First-principles data

According to DFT-HSE06, the point defect V_F× in Mn2SnF6 [P-31m] (27-atom cell, chemical potentials of the pure elements) has a formation energy of 5.2 eV.

At the SOGGA level, the point defect V_Hf× (next to 12 Al and 4 Hf) in Hf3WAl8 [Cm] (36-atom cell, chemical potentials of the pure elements) (remark: doubtful: it includes the strain energy of another functional's geometry) shows a formation energy of 3.4 eV.

At the DFT-PBEsol level, a neutral Cu vacancy in Heusler TiCu2In [Fm-3m] (32-atom cell, from the pure elements) shows a formation energy of 0.5 eV.

At the DFT-PBEsol level, a neutral Nb-on-Ti antisite in Ti3Nb3Ge2Si [P31m] (27-atom cell, from the pure elements) shows a formation energy of 0.8 eV.

According to DFT (LDA), the point defect Al_Sb× in GaAl2As2Sb [Imm2] (30-atom cell, chemical potentials of the pure elements) (remark: doubtful: it includes the strain energy of another functional's geometry) has a formation energy of 2.3 eV.

According to DFT-r2SCAN, a neutral Cl vacancy (site 2 of 2) in Fr2AsCl5 [I4mm] (32-atom cell, from the pure elements) has a formation energy of 2.6 eV.

According to DFT-r2SCAN, a neutral O interstitial in RuIr3O8 [Immm] (24-atom cell, from the pure elements) has a formation energy of 3.7 eV.

At the MS-B86bl level, the point defect Ni_Nb× in Nb2Ni3Si [R-3m] (24-atom cell, chemical potentials of the pure elements) (remark: doubtful: it includes the strain energy of another functional's geometry) shows a formation energy of 0.2 eV.

At the DFT-PBEsol level, the point defect Pd_Rh× in LaRhPdGa2 [P4/nmm] (30-atom cell, chemical potentials of the pure elements) shows a formation energy of 0.1 eV.

According to DFT-r2SCAN, the point defect Ag_Hf× in HfAg3S4 [P-43m] (32-atom cell, chemical potentials of the pure elements) has a formation energy of 7.2 eV.

At the DFT-HSE06 level, a neutral Sb vacancy (site 4 of 4) in InGa3Sb4 [P3m1] (32-atom cell, from the pure elements) (remark: doubtful: it includes the strain energy of another functional's geometry) shows a formation energy of 2.2 eV.

According to MS-B86bl, a neutral Sb-on-P antisite in In2Ga2PSb3 [Amm2] (32-atom cell, from the pure elements) (remark: doubtful: it includes the strain energy of another functional's geometry) has a formation energy of 0.0 eV.

At the DFT-r2SCAN level, a neutral Au-on-In antisite (5-fold site) in BaAuIn3 [I4mm] (25-atom cell, from the pure elements) shows a formation energy of -0.1 eV.

At the MACE-MPA-0 (machine-learned potential) level, the point defect V_Si× (site 3 of 5) in Ge4Si7C [R3] (24-atom cell, chemical potentials of the pure elements) shows a formation energy of 1.8 eV.

According to r²SCAN+D3(BJ), a neutral Cu-on-Sb antisite in Cs4RbCuSb2 [R-3m] (32-atom cell, from the pure elements) has a formation energy of 4.2 eV.

At the DFT-HSE06 level, the point defect La_i× in LaFeAl11 [P-1] (26-atom cell, chemical potentials of the pure elements) (remark: doubtful: it includes the strain energy of another functional's geometry) shows a formation energy of 4.3 eV.